Calculated properties

Formula & Symmetry & Case & Theory & Remark & Average volume per atom [Å^3/atom] \\
\hline
rhombohedral Ba$_3$ZnS$_4$ (barium zinc sulfide) & R$\bar{3}$c & - & MACE-MPA-0 (machine-learned potential) & - & 29.9 \\
orthorhombic Ti-W compound Ti$_7$W$_5$ & Cmmm & biaxially strained by +3% in the (001) plane & EAM (force field) & - & 17.3 \\
tetragonal PbSnZnSe$_3$ (lead tin zinc selenide) & I4mm & - & r²SCAN & - & 26.2 \\
Ti3N2O & C2/m & - & r²SCAN & - & 9.6 \\
tetragonal YSrBaSbO$_6$ & I$\bar{4}$ & - & r²SCAN & - & 14.6 \\
MgLa2CoO6 & R-3 & - & CHGNet 0.3.0 (machine-learned potential) & - & 11.8 \\
monoclinic Cu-In-Bi compound Cu$_2$In$_3$Bi$_2$ & C2/m & - & PET-MAD-S 1.6 (machine-learned potential) & - & 23.3 \\
AuAgSn4 & Imma & - & PET-OMat-S (machine-learned potential) & doubtful: it relaxed to a cell whose proportions differ from the given one's by over 8% & 26.1 \\
Mg2Ti2Ir2InAl & P-4m2 & +1% biaxial strain in the (001) plane & r²SCAN & - & 15.9 \\
NbTiMoS6 & P3m1 & +1% biaxial strain in the (0001) plane & HSE06+D3(BJ) & - & 17.7 \\
tetragonal SnS$_2$ (tin sulfide) & P4$_2$/nmc & - & r²SCAN+D3(BJ) & - & 25.9 \\
trigonal BaPb$_2$Te$_3$ (barium lead telluride) & P$\bar{3}$m1 & - & LDA & - & 35.3 \\